* layered hexagonal (held flat) Al0.75Sc0.25N with La on 8.33% of the cation sites, clamped to the wurtzite phase's (0001) plane at -1% biaxial strain, one quasi-random Al32Sc12La4N48 cell: r²SCAN+rVV10 mean Bader charge of Al 2.50 e, mean Bader charge of La 1.73 e, mean Bader charge of Sc 1.85 e, mean Bader charge of N -2.27 e
* clean wurtzite ZnO(10-10), adsorbed product of the step HfCl3* → HfCl2* + Cl* (earlier: HfCl4 dissociates at its bond to Cl), coverage 0.75 per nm²: r²SCAN on r²SCAN+rVV10 geometries (remark: the product may have lower forms) shift of the vacuum level by the adsorbate (relative to the adsorbate-free surface) 0.46 eV
* w-Al0.667Mg0.167Hf0.167N with a 180° domain wall on (10-10), the zigzag inversion boundary IDB*, one random arrangement of 216 sites: r²SCAN+rVV10 (remark: not checked against measurements) wall energy 179 mJ/m², mean barrier for the wall to move one step, held flat 314 mJ/m²
* reaction Cu(hfac)2* + O* → Cu(CF3C(O)CC(CF3)O)(hfac)* + OH* on Cu(111), hfac: hexafluoroacetylacetonate: rev-vdW-DF2 (remark: this method missed its lab check) activation barrier from the separately adsorbed reactants 0.78 eV
* monoclinic ZrO2 (space group P21/c), Rh dopant on a Zr site (Rh_Zr), in its lowest form at each charge: r²SCAN (remark: not checked against measurements) lowest principal value of the elastic dipole (positive if it expands the crystal) (charge -3, Fermi level at the valence band top) -1.4 eV, middle principal value of the elastic dipole (positive if it expands the crystal) (charge -3, Fermi level at the valence band top) 10.2 eV, highest principal value of the elastic dipole (positive if it expands the crystal) (charge -3, Fermi level at the valence band top) 16.9 eV
* elementary step *NH3 → *NH2 + *H on Ir(111) in the presence of 1.2 adsorbed MeCp per nm², 1.61 nm² cell: harmonic transition-state theory on optB88-vdW//rev-vdW-DF2 (remark: the same calculation in rev-vdW-DF2 missed its lab check on clean surfaces' barriers) log10 of the forward rate constant in s⁻¹ (200 °C) 1.4, log10 of the forward rate constant in s⁻¹ (300 °C) 3.3, log10 of the forward rate constant in s⁻¹ (400 °C) 4.7, log10 of the backward rate constant in s⁻¹ (300 °C, per site at unit coverages) 6.5
* gaseous Rh(acac), name: (acetylacetonato)rhodium: PBE0-D3(BJ)//ωB97X-D3(BJ) (remark: not checked against measurements; a ground state's spin is unsure) vertical ionization energy 6.96 eV, adiabatic ionization energy 6.83 eV, vertical electron affinity 0.50 eV, adiabatic electron affinity 0.63 eV, anion vertical detachment energy 0.72 eV
* amorphous oxide with a metal composition of In:Ga:Zn = 1:1:4, O atom (bonded to 4 Zn; 3.55 Å from the defect) at an O vacancy (charge +2; the missing O was bonded to 2 Ga and 1 Zn; nearest metals Zn at 2.6 Å, Ga at 3.0 Å, Zn at 3.1 Å, Ga at 3.1 Å and In at 3.1 Å): r²SCAN (remark: not checked against measurements; a learned potential made the glass; includes a lasting rearrangement of the glass; without the cell's charged background, about 0.2 eV higher per unit of positive charge; with the core hole its sign may differ) initial-state O 1s binding-energy shift (relative to its element's mean in the defect-free film) -0.31 eV, initial-state O 1s binding-energy shift (relative to the same atom without the defect) 0.04 eV
* Rh2Si (111) surface (space group Pnma), outer planes as cut: Si/Si/Rh/Rh at depths of 0.0/0.2/0.8/1.0 Å, axes: 5.5 × 3.9 × 7.4 Å: optB88-vdW//rev-vdW-DF2 (remark: not checked against measurements) work function 5.07 eV
* NiSi (space group Pnma), Ti dopant on a Ni site (Ti_Ni): r²SCAN (remark: not checked against measurements) formation energy relative to that of Ti's most stable site (extreme Ni-rich limit, where a native defect costs no energy) 2.10 eV, formation energy relative to that of Ti's most stable site (extreme Si-rich limit, where a native defect costs no energy) 0.00 eV, formation energy relative to that of Ti's most stable site (chemical potentials midway between their two extremes) 0.00 eV
* gaseous trimethylaluminium (AlMe3), Al atom (bonded to 3 C), isolated molecule: PBEsol ΔSCF on r²SCAN+rVV10 geometries (remark: its lab check passed, but lacked some of these elements; its calibration, in a metal, may not carry over) core-level Al 2p3/2 binding energy (from the vacuum level, calibrated to one measured line) 79.32 eV
* Lu(C5H5)3 in solid form, molecular crystal, space group P212121, 4 formula units per primitive cell, hypothetical packing copied from the Yb analogue: rev-vdW-DF2 (remark: this method missed its lab check on differences between like compounds; melting and decomposition are ignored; this method overstates metal-organics' vapor pressures, on average over tenfold; this functional's sublimation energies depend on the pseudopotentials) log10 of the vapor pressure in Pa (25 °C) -4.6, log10 of the vapor pressure in Pa (125 °C) 0.5, log10 of the vapor pressure in Pa (175 °C) 2.1, log10 of the vapor pressure in Pa (225 °C) 3.4, sublimation temperature at a vapor pressure of 1 Torr 448 K
* dissociative electron attachment to gas-phase VCl2 yielding VCl⁻ + Cl: PBE0-D3(BJ)//ωB97X-D3(BJ) (remark: not checked against measurements) thermochemical threshold energy at 0 K 3.76 eV
* ZnTe (space group F-43m), 30° Shockley partial dislocation, Burgers vector 1/6⟨112⟩, line along ⟨110⟩, glide plane (111), core structure: glide set, unreconstructed, dipole array with cores 20 Å apart: r²SCAN (remark: this method missed its lab check) core energy above that of the lowest structure in r2SCAN (mean of the Te and Zn cores) 0.004 eV/Å
* wurtzite AlN with Be on 12.5% of the cation sites and Ti on 12.5% of the cation sites, stress-free, one quasi-random Al36Be6Ti6N48 cell: LDA (remark: the same calculation in r2SCAN+rVV10 missed its lab check) electromechanical coupling kt² 16.2 %
* gaseous SO(OH)2, name: sulfurous acid: binary-encounter-Bethe (BEB) theory on Hartree-Fock orbitals with an ωB97M-V threshold (remark: not checked against measurements) electron energy at the peak of the ionization cross section 96 eV